Computed values

* alpha-Al2O3, zirconium-silicon pair (Zr_Al–Si_Al), charge -1, spin 1/2, about C1 symmetry, nucleus: O with 1 Si at 1.75 Å and 3 Al at 1.87 to 2.13 Å, 3.58 Å from the atom with the most spin: PBEsol on HSE06 geometries (remark: this charge is never the stable one) isotropic ¹⁷O hyperfine coupling a -22.5 MHz, axial ¹⁷O hyperfine coupling b (A∥ = a + 2b) -0.92 MHz, quadrupole coupling eQVzz/h of ¹⁷O 2.65 MHz, net spin on the atom (in its Voronoi cell) 0.011 electrons
* monoclinic HfO2 in P21/c, C on O's site next to Sr on Hf's site, charge -1, spin 1/2, on the O site with 3 Hf at a mean 2.08 Å, about C1 symmetry, nucleus: O with 1 C at 1.47 Å and 3 Hf at 2.19 to 2.24 Å, 1.47 Å from the atom with the most spin: HSE isotropic ¹⁷O hyperfine coupling a -9.59 MHz, axial ¹⁷O hyperfine coupling b (A∥ = a + 2b) -11.2 MHz, quadrupole coupling eQVzz/h of ¹⁷O -7.06 MHz, field-gradient asymmetry η 0.42, net spin on the atom (in its Voronoi cell) 0.068 electrons, net s spin on the atom (in its PAW sphere) 0.001 electrons